First-principles data

orthorhombic aluminum orthotantalate (Pbcn, #60) by r2SCAN meta-GGA (remark: without LO-TO splitting) → highest Γ-point phonon frequency 870 1/cm
monoclinic Cu<sub>2</sub>CdSiSeS<sub>3</sub> (Cm, #8) by derived from AMSET without the carriers' screening of phonons (r2SCAN's bands fitted to HSE06's, with spin-orbit coupling), and from the phonons' Boltzmann equation (r2SCAN) → maximum n-type thermoelectric figure of merit at 600 K (κ<sub>L</sub> scaled from 300 K) 0.151
tetragonal TaMo<sub>8</sub> (I4/mmm, #139) by r2SCAN meta-GGA → theoretical bandgap 0.00 eV
hexagonal HgAs<sub>2</sub> (P6<sub>3</sub>/mmc, #194) by Boltzmann transport at a constant relaxation time (r2SCAN's bands fitted to HSE06's, with spin-orbit coupling) → S (undoped, T = 600 K) -56 μV K⁻¹, m*<sub>cond</sub> (n-type, n = 10²¹ cm⁻³, T = 600 K) 0.25 mₑ, thermopower at 600 K for electron doping of 10²¹ cm⁻³ within the constant scattering time approximation -60 μV K⁻¹, hole conductivity effective mass at p = 10²¹ cm⁻³ and 600 K 0.38 mₑ, Seebeck coefficient at 600 K and a hole concentration of 10²¹ cm⁻³ in the constant relaxation time approximation 21.1 μV K⁻¹, Fermi surface complexity factor at an electron concentration of 10²¹ cm⁻³ and 600 K 9.2